{"compound": "sublimation 1/2 Al2(C8H15N2)2(Et)4(s) → AlC12H25N2(g) (C8H15N2 has SMILES CCC(C)N=C1CCC[N-]1)", "system": "molecular crystal, SG P21/c, 2 f.u./primitive cell", "method": "rev-vdW-DF2", "remark": "this method missed its lab check on differences between like compounds; this functional's sublimation energies depend on the pseudopotentials", "sublimation enthalpy at 298 K [kJ/mol]": 136.4}